S-substitutional Pd in freestanding ML 2H-MoS$_{2}$ was studied in r2SCAN+rVV10 (remark: a lower bound, as the guest's own compounds aren't counted; not checked against measurements), where its neutral defect formation energy (Mo-rich, Pd from fcc Pd) equals 1.46 eV and its neutral defect formation energy (S-rich, Pd from fcc Pd) equals 2.84 eV.

W-substitutional Zr in freestanding ML 2H-WSe$_{2}$ was studied in r2SCAN+rVV10 (remark: a lower bound, as the guest's own compounds aren't counted; not checked against measurements), where its formation energy E$_{f}$ of the neutral defect in the W-rich limit, relative to hcp Zr equals -1.19 eV and its formation energy E$_{f}$ of the neutral defect in the Se-rich limit, relative to hcp Zr equals -2.81 eV.